Calculations on orthorhombic ordered CaS0.25Se0.75 in Cmmm (-2.4% biaxial strain parallel to (001)) with GGA-PBEsol yield a cell volume per atom of 24 Å^3/atom.

Calculations on tetragonal ZrSi4C5 in I-4 with HSE yield a cell volume per atom of 11 Å^3/atom.

Calculations on V2GeSi3 in Amm2 (on the lattice of W2GeSi3) with r²SCAN yield a mean nearest-neighbour distance of 2.591 Å and an avg. NN distance at the V site (10 neighbors) of 2.635 Å.

Calculations on trigonal SrRuIrSe6 in P312 with BLYP (remark: doubtful: it relaxed to a cell whose proportions differ from the given one's by over 8%) yield an average DOS within approximately ±0.2 eV of the Fermi level of 0.767 states/eV per atom.

With revM06, we obtain for rhombohedral GaAlS3 in R3c a computed minimum vertical band gap of 4.349 eV.

Calculations on tetragonal Mo2CuRh in I4/mmm with HSE yield a computed band gap of 0.0 eV.

Calculations on cubic PdGaAl in F-43m with GGA-PBEsol yield an elastic constant C44 of 32.29 GPa, an isotropically averaged Drude plasma energy of 8.527 eV, a ρ0λ averaged over transport directions of 7.788 10⁻¹⁶ Ω m², a Poisson's ratio (Voigt–Reuss–Hill average) of 0.395, an aggregate compressional wave velocity VP of 4.816 km/s and an isotropic aggregate VS of 2.005 km/s.

Calculations on Cs4KCuO2S in P4/mmm with r²SCAN (remark: doubtful) yield a mh* (harmonic average over directions) of 2.284 m₀.

With GGA-PBEsol, we obtain for Ag2GaTlO4 in P-3m1 a cell volume per atom of 14 Å^3/atom.

With HISS, we obtain for orthorhombic Pb3SrO4 in Cmmm a cell volume per atom of 17 Å^3/atom.

Calculations on Ir2Ga3 in P-3m1 with r²SCAN yield a ρ of 12.53 g/cm³, a mean nearest-neighbour distance of 2.505 Å, a length of lattice vector a of 4.192 Å, a cell parameter along the c axis of 5.170 Å and an average distance from the Ga site to its first coordination shell of 2.740 Å.

With DFT-LDA, we obtain for As4SeS3Br4 in Cm (remark: doubtful: the cell and its end members may not have kept one structure) a ΔH_mix relative to AsSeBr (P21/m) and AsSBr (P21/m) of 0.987 meV per atom.